Calculated properties

a-Al2O3 with a surface OH coverage of 7.2 per nm², reaction [C3H4F3S]* + MoO2Cl2 → Cl* + [C3H4F3S]MoO2Cl at a full inhibitor layer of CF3C2H4SH (bound by CF3C2H4SH + OH* → C3H4SF3* + H2O; 2.7 per nm²), less one molecule per cell,, lateral cell area: 1.11 nm² / HSE06-D3(BJ)//r2SCAN+rVV10 (remark: not checked against measurements; one patch of a glass that a learned potential made; other bonds change too; the slab has a lower form) / reaction energy including product desorption, relative to the separated reactants: -0.13 eV
bare W(110), reaction Hf(NMe2)4 → C8H23HfN4* + H* (by C-H scission; Hf(NMe2)4 = tetrakis(dimethylamido)hafnium) at a full inhibitor layer of trichloro(propyl)silane (bound by Si(nPr)Cl3 → SiC3H7* + 3 Cl*; 1.3 per nm²), less one molecule per cell,, 1.48 nm² cell, gas at 10 Pa / transition-state theory on optB88-vdW//r2SCAN+rVV10 (remark: not checked against measurements; the inhibitors move aside, over an unknown barrier; with estimated vibrations) / log10 of the net turnover frequency in s⁻¹ at 150 °C, neglecting competing reactions: 4.1 / log10 of the net turnover frequency in s⁻¹ at 250 °C, neglecting competing reactions: 4.1 / log10 of the net turnover frequency in s⁻¹ at 350 °C, neglecting competing reactions: 4.0
amorphous multicomponent oxide with In, Ga and Zn cations in a mole ratio of 10:1:1, In atom (neighbours O at 2.09, 2.15, 2.18, 2.25 and 2.57 Å; nearest metal In at 3.20 Å; 2.31 Å from the defect) at an O vacancy (charge +1; the missing O was bonded to 4 In; nearest metals In at 2.2 Å, In at 2.3 Å, In at 2.4 Å and In at 2.7 Å) / HSE06 on r2SCAN geometries (remark: a learned potential made the glass; it may ionize in a larger cell; this form is never the stable one in HSE06) / s-like net spin within the atom's PAW radius: 0.022 electrons / spin-up minus spin-down p occupancy of the atom's PAW sphere: 0.009 electrons / d-orbital spin population in the atom's PAW sphere: 0.002 electrons
Mo(110) (clean surface), reaction Mo(PhEt)2 → C16H19Mo* + H* (by C-H scission; Mo(PhEt)2 = bis(ethylbenzene)molybdenum), lateral cell area: 1.12 nm² / RPBE//r2SCAN+rVV10 (remark: not checked against measurements; a structure isn't fully relaxed) / ΔEr for forming the adsorbed products from the non-interacting reactants, with the surface annealed: -1.19 eV
interstitial Cl in amorphous InGaZnO4 (cooling rate of 270 × 10¹² K/s), where at charge -1 it settles as chloride, Cl forming 2.48 Å and 2.90 Å bonds to In, Fermi level at the bottom of the conduction band, ½Cl2 as the reference state / HSE (remark: a learned potential made the glass; not checked against measurements; one site in one model) / formation energy in charge state -1: -1.67 eV
alpha-gallium nitride, substitutional germanium on the nitrogen site, μ_tot(q = +4) = 1 μB, μ_tot(q = +3) = 2 μB, q = +4 in a metastable atomic configuration / r²SCAN (remark: it has rearranged away from the named sites; one charge is never the lowest (negative U); the same atoms are lower as another defect; the spin is unsure; a lower electronic state was found; one charge would lose its carrier to a band; such energies were too low in their lab check) / vertical luminescence energy for conduction-band electron capture, initial defect charge +4: 0.92 eV / vertical photoionisation energy for hole release from charge state +4: 1.45 eV
arsenic–krypton neutral-atom pair in isolation, Φ = V/VC, with VC the bare-nucleus Coulomb repulsion, lowest electronic state found / scalar-relativistic r2SCAN (remark: not checked against measurements) / Coulomb screening function at an internuclear distance of 0.7 Å: 0.0246 / Coulomb screening function at an internuclear distance of 0.8 Å: 0.0167 / Coulomb screening function at an internuclear distance of 0.9 Å: 0.0119 / Coulomb screening function at an internuclear distance of 1 Å: 0.00870 / Coulomb screening function at an internuclear distance of 1.1 Å: 0.00645 / Coulomb screening function at an internuclear distance of 1.2 Å: 0.00478
nitrogen–tantalum neutral-atom pair in isolation, unrestricted formalism, lowest electronic state obtained / scalar-relativistic ωB97M-V (remark: unlike r2SCAN's) / difference between the numbers of majority- and minority-spin electrons at 0.5 Å: 0.00 / difference between the numbers of majority- and minority-spin electrons at 0.8 Å: 2 / difference between the numbers of majority- and minority-spin electrons at 1.2 Å: 0.00
gas-phase dissociation ZnMe(OMe) → Zn(OMe) + CH3 / B2GP-PLYP-D3(BJ)//ωB97X-D3(BJ) (remark: not checked against measurements) / bond dissociation energy at 0 K: 3.15 eV
wurtzite-type CoO(0001) surface with a bridging OH coverage of 5.7 nm⁻² (model of the native oxide of Co), reaction Ru(dmbd)(CO)3 → Ru(dmbd)(CO)2* + CO (Ru(dmbd)(CO)3 = tricarbonyl(2,3-dimethylbutadiene)ruthenium), 1.40 nm² supercell, gas pressure 10 Pa / transition-state theory on optB88-vdW//r2SCAN+rVV10 (remark: r2SCAN+rVV10 missed its lab check on sticking probabilities; a lower path may exist; this method nearly closes the oxide's gap) / activation energy of the reaction from the adsorbed state, from the local Arrhenius slope at 250 °C: 1.00 eV / log k (base 10, k in s⁻¹) for the surface reaction from the adsorbed state at 250 °C: 2.2 / log10 of the backward rate constant (s⁻¹) at 250 °C: 5.4 / log10 of the reaction probability at 250 °C: -9.4
tetragonal (P42/nmc) ZrO2 with uncompensated O vacancies on 6.25% of the O sites, no external stress, supercell composition Zr32O60 / r2SCAN+rVV10 (remark: this method missed its lab check) / direction-averaged clamped-strain static permittivity: 43.8 / lowest principal static κ at fixed strain: 19.2 / ε2^S (static, ε1^S ≤ ε2^S ≤ ε3^S, principal values): 55.8 / greatest principal value of the static relative permittivity tensor at zero strain change: 56.4
H-terminated Ge(110) (one H per surface Ge atom), etch step (*Ge)(*GeH)2GeH + H2O(g) + NH3(g) → (*Ge)(*GeH)2Ge(OH) + H2(g) + NH3(g) (H2O replacing H, with NH3 as the proton's relay), periodic slab with a lateral area of 1.36 nm² / RPBE//r2SCAN+rVV10 (remark: not checked against measurements) / total binding energy of the two coadsorbed reactants relative to the free molecules and surface (negative if bound): -0.16 eV / energy of reaction for infinitely separated reactants and products: 0.10 eV / ΔE_rxn from isolated reactants to adsorbed products (before desorption): 0.09 eV / ΔE_des for removal of both gas-phase products: 0.01 eV
gaseous SiH3(hfac), name: (hexafluoroacetylacetonato)silane / ωB97M-V without VV10//ωB97X-D3(BJ) / permanent dipole moment: 0.84 D
the gas-phase dissociative ionization e⁻ + RhCl2Br → RhClBr + Cl⁺ + 2 e⁻ / ωB97M-V//ωB97X-D3(BJ) (remark: not checked against measurements; a ground state's spin is unsure) / thermochemical onset at 0 K: 15.01 eV
gas-phase dissociative ionization e⁻ + Ga(C5Me5)Me2 → GaMe2⁺ + C5Me5 + 2 e⁻ / PBE0-D3(BJ)//ωB97X-D3(BJ) (remark: not checked against measurements) / thermochemical onset at 0 K: 8.50 eV
AlN(11-20) surface without adsorbates, reaction In(CH3)3(g) → In(CH3)2* + CH3* (dissociative adsorption; In(CH3)2 goes to the N atom and CH3 to the Al atom) at two bonded surface atoms (bare Al and bare N), 1.07 nm² slab cell / r2SCAN+rVV10 (remark: the saddle covers only part of the step) / ZPE correction to the activation barrier, relative to the adsorbed state: -0.04 eV / zero-point vibrational contribution to the energy of the activated complex, relative to the separated reactants: 0.04 eV